r2SCAN+rVV10 predicts that a loss peak (mostly the symmetric C-H stretch of CH3 bonded to Si) in the infrared difference spectrum (after less before, reacting groups only, field normal to the surface, 20 cm-1 line width) of the step O-SiMe3* + GaMe3 → O-GaMe2* + SiMe4 (earlier: SiMe3(NMe2) binds at O-H and loses NMe2 as HNMe2) on α-cristobalite SiO2(101) with 4.9 single silanols per nm² (1.6 nm² cell) (remark: such values missed their lab check in r2SCAN+rVV10; the product may have lower forms) has a harmonic frequency of 3007 cm^-1.